Calculated properties

monoclinic RbAuSeS2 (C2/c, #15) was studied in MACE-MPA-0 (machine-learned potential) (remark: doubtful: it relaxed to a cell whose proportions differ from the given one's by over 8%), where its E_f equals -0.45 eV atom⁻¹.

Mg2Zn2STe2Se (Pm) was studied in DFT-r2SCAN, where its low-frequency dielectric constant equals 8.8.

Within DFT-r2SCAN, rhombohedral Y2SH4 (R-3m, #166) is found to have a V/N of 11.9 Å3/atom.

Within SCAN, tetragonal SrCu2GeP (I4mm, #107) is found to have a calculated band gap of 0.00 eV.